Simulation summary

gaseous MnMe(CO), name: carbonyl(methyl)manganese by ωB97M-V//ωB97X-D3(BJ) (remark: spin-contaminated) -> Mn 4s share of the extra electron's orbital in the relaxed anion 47 %, Mn 3d share of the extra electron's orbital in the relaxed anion 43 %, share of the extra electron's orbital in the relaxed anion that lies outside the free atoms' occupied shells 7 %, root-mean-square radius of the extra electron's orbital in the relaxed anion 2.1 Å
gaseous Mn(allyl), name: (allyl)manganese by ωB97M-V//ωB97X-D3(BJ) -> Mn 4s share of the extra electron's orbital in the relaxed anion 83 %, share of the extra electron's orbital in the relaxed anion that lies outside the free atoms' occupied shells 9 %, root-mean-square radius of the extra electron's orbital in the relaxed anion 2.3 Å